* Sn2TaS3Se3 (P3m1, no. 156): r2SCAN+rVV10 formation energy -0.66 eV per atom
* CuMo2Ti3 (P4/mmm, no. 123), neutral V_Ti (next to 8 Mo and 6 Ti), 24-atom simulation cell, with respect to the elemental phases: r2SCAN formation energy 4.15 eV
* Ag2BrCl3 (Pm, no. 6), 2D form, 1 monolayer: LDA density of states within about 0.2 eV of the Fermi level 1.056 states/eV per atom
* Ga3IrSc3 (C2/m, no. 12), Hg_Ga (next to 1 Ga and 3 Ir), 1 out of 18: PBEsol (remark: doubtful: it relaxed to a cell whose proportions differ from the given one's by over 8%) substitution energy 1.04 eV
* WNbTa2S8 (P3m1, no. 156): rVV10 density of states within about 0.4 eV of the Fermi level 0.522 states/eV per atom
* AsPSe3 (C2/m, no. 12): r2SCAN+D3(BJ) computed band gap 0.78 eV
* Mo5Ta2 (R-3m, no. 166), neutral V_Mo (next to 2 Mo and 6 Ta), 28-site supercell, μ_Ta at the Ta-rich limit: r2SCAN formation energy 3.60 eV
* GaAuTi4C2 (P-6m2, no. 187): vdW-DF2 density of states within about 0.2 eV of the Fermi level 0.678 states/eV per atom